First-principles data

Within r²SCAN, RuAl (Pm-3m) (in uniaxial strain normal to (100), lateral lattice held) (remark: run without spin, though a magnetic state lies lower at the highest stress; past the first instability in r2SCAN) is found to have a σ_true at 18% tensile strain of 35.5 GPa, a σ_true at 21% tensile strain of 37.8 GPa, a σ_true at 24% tensile strain of 38.1 GPa, a σ_true at 27% tensile strain of 37.6 GPa and a σ_true at 30% tensile strain of 37.1 GPa.
Within r²SCAN, hexagonal ZrB2 (#191) (AlB2-type phase, under pure shear stress on (11-22) along [11-2-3]) (remark: not checked against measurements; in r2SCAN an instability sets in before the peak) is found to have an engineering shear strain at peak shear stress of 35 %.
An In atom (neighbours O at 2.08, 2.15, 2.15, 2.27 and 2.55 Å; nearest metal Zn at 3.13 Å; 2.15 Å from the defect) with the most spin in its sphere at an O vacancy (charge +1; the missing O was bonded to 2 In and 2 Ga; nearest metals In at 2.1 Å, Ga at 2.3 Å, In at 2.3 Å, Ga at 2.4 Å and In at 3.0 Å) in amorphous indium gallium zinc oxide with an atomic ratio of In:Ga:Zn = 3:2:1 was studied in LAK on r2SCAN geometries (remark: not checked against measurements; a learned potential made the glass; it may ionize in a larger cell; the isotropic part lacks core polarization; this form is never the stable one in HSE06), where its isotropic hyperfine constant A_iso of ¹¹⁵In equals 3680 MHz, its smallest-magnitude principal value of the ¹¹⁵In hyperfine tensor equals 3616 MHz, its middle eigenvalue of the In-115 hyperfine matrix (ordered by magnitude) equals 3619 MHz and its ¹¹⁵In A-tensor principal value (largest by absolute value) equals 3806 MHz.
A Zn atom (bonded to 4 O; 2.84 Å from the defect) at interstitial H (charge +1; as a hydroxyl; nearest metals In at 2.5 Å, Zn at 2.6 Å, In at 2.8 Å, In at 2.8 Å and Zn at 2.8 Å) in amorphous indium gallium zinc oxide with an atomic ratio of In:Ga:Zn = 3:1:1 was studied in HSE06 on r2SCAN geometries (remark: such values missed their lab check; a learned potential made the glass; includes a lasting rearrangement of the glass), where its C_Q(⁶⁷Zn) equals 23.7 MHz.
A Ga atom (bonded to 4 O at 1.83 to 1.86 Å) in amorphous Ga2O3 (defect-free, quenched sample 1) was studied in HSE06 on r2SCAN geometries (remark: such values missed their lab check; a learned potential made the glass), where its ⁷¹Ga quadrupole coupling C_Q (eQV_zz/h) equals -17.6 MHz.
The reaction C2H5* → H* + C2H4(g) (β-hydride elimination; the group's β H atom goes to a surface Ga atom that is bonded to its site) at the two atoms of one dimer (As-C2H5 and bare As) on β2(2×4) GaAs (001) slab with an otherwise bare surface (first-layer dimer, supercell area 2.55 nm²) was studied in rev-vdW-DF2//r2SCAN+rVV10 (remark: not checked against measurements), where its reaction energy ΔEr to the isolated products equals 1.40 eV, its energy of reaction to the adsorbed products (desorption not included) equals 1.28 eV and its desorption energy of the gaseous product equals 0.13 eV.
gaseous C2F3Br (name: bromotrifluoroethylene) was studied in ωB97M-V//ωB97X-D3(BJ), where its Br-centred 4p character of the orbital holding the additional electron in the structurally relaxed anion equals 45 %, its C-centred 2p character of the orbital holding the additional electron in the structurally relaxed anion equals 26 %, its C-centred 2s character of the orbital holding the additional electron in the structurally relaxed anion equals 16 %, its F-centred 2p character of the orbital holding the additional electron in the structurally relaxed anion equals 7 %, its added-electron orbital character not attributable to occupied free-atom shells (geometry-optimized anion) equals 4 % and its r_rms of the extra electron's orbital in the relaxed anion equals 1.8 Å.
Within ωB97M-V//r2SCAN+rVV10, the reaction W(CO)6 → W(CO)5* + CO at a full inhibitor layer of (dimethylamino)trimethylsilane (bound by SiMe3(NMe2) + H* → SiC3H9* + C2H7N; 2.7 per nm²) on amorphous Al2O3 surface with an OH density of 7.2 nm⁻² (supercell area of 1.11 nm²) (remark: not checked against measurements; one patch of a glass that a learned potential made; the slab has a lower form) is found to have an apparent barrier (transition state vs. separated reactants) of 2.12 eV, an activation barrier relative to the adsorbed state of 2.80 eV, a shift of the transition-state energy by the inhibitor, inhibited less uninhibited surface, each at its best site of 1.53 eV, a reaction energy with the products still adsorbed, referenced to the separated reactants of 1.73 eV and an E(separated products) − E(separated reactants) of 1.01 eV.
Within r²SCAN, an O atom (bonded to 2 In and 1 Ga; to 2 In, 1 Ga and 1 Zn without the defect; 2.37 Å from the defect) at interstitial H (charge -1; as H on metal; nearest metals Zn at 1.6 Å, In at 1.8 Å, Ga at 2.5 Å, Zn at 3.0 Å and In at 3.2 Å) in melt-quenched amorphous InGaZnO4 (quench rate 270 K/ps) (remark: such values missed their lab check; a learned potential made the glass; usually not the lowest form at this charge) is found to have a ¹⁷O quadrupole coupling C_Q (eQV_zz/h) of 5.72 MHz and an asymmetry ηQ of the quadrupole coupling tensor of 0.66.
A Ga atom (bonded to 3 C, and to Ni and 2 Al of the surface) of intact adsorbed GaEt3 on clean NiAl(110) surface (at a coverage of 1.08/nm²) was studied in RPBE ΔSCF on r2SCAN+rVV10 geometries (remark: not checked against measurements; at best metastable, as a reacted form is lower), where its core-level Ga 2p3/2 binding-energy shift (relative to Ga bonded to 3 C in gaseous GaEt3, after adding the adsorbate-free surface's work function) equals -2.02 eV.
Within ωB97M-V//ωB97X-D3(BJ), the gas-phase dissociation NHMe → CH3 + NH (parent molecule: methylaminyl radical) (remark: not checked against measurements) is found to have a bond dissociation energy D_0 of 3.35 eV.
Within HSE06 on r2SCAN geometries, β-Ga2O3 (C2/m) with Mo on 4.17% of the Ga sites (1.6×10²¹ cm⁻³) (periodic array of neutral dopants, site beside 6 O, at the undoped r2SCAN lattice, no spin-orbit coupling) (remark: not checked against measurements) is found to have a mean energy of the majority-spin Mo d level in the conduction band (above the valence band edge) of 7.76 eV, a bottom of the majority-spin Mo d level in the conduction band (above the valence band edge) of 7.67 eV, a top of the majority-spin Mo d level in the conduction band (above the valence band edge) of 7.84 eV, a filling of the majority-spin Mo d level in the conduction band of 0.0 % and a share on Mo of the majority-spin Mo d level in the conduction band of 36 %.
Within GGA-PBEsol, Ba-doped polar orthorhombic ZrO2 (Pca2₁) with Ba on 6.25% of cation sites and charge-compensating vacancies on 3.12% of O sites ((111) film, in-plane biaxial strain 0%, a single quasi-random Zr30Ba2O62 configuration) (remark: not checked against measurements) is found to have a cell length a of 5.300 Å, a b-axis length of 5.047 Å and a unit-cell dimension along the c axis of 5.129 Å.
Within CCSD(T)//ωB97X-D3(BJ), the gas-phase ion-pair formation e⁻ + MgH(iPr) → MgH⁻ + iPr⁺ + e⁻ (remark: not checked against measurements) is found to have a thermodynamic threshold (T = 0 K) of 8.77 eV.
Within B3LYP-D4/C-PCM, the aqueous cleavage of the Ge-N bond of Ge(OH)3-NH2 (a cluster model of the oxidised surface of a nitride of Ge) by H2O2 (keeping its O-O bond) (3 further explicit waters, etchant at 1 mol/L, associative path) (remark: this method missed its lab check) is found to have a G(top) − G(bottom) at 25 °C for the two points that set the ωB97M-V barrier of 40.8 kJ/mol.
thermal ALD of Ru on Ru(0001) from Ru3(CO)12, then O3, then H2 (doses: 10 Pa for 2 s then 100 Pa for 10 s then 100 Pa for 10 s, with 5 s purges) was studied in a mean-field microkinetic model on r2SCAN+rVV10//rev-vdW-DF2 (worse than guessing on published processes) (remark: this model missed its lab check; the model has no sink for the precursor's carbon, so any that stays limits growth; no sign that the precursor is stable), where its maximum deposition temperature within the ALD window, scanned from 50 to 400 °C equals 125 °C.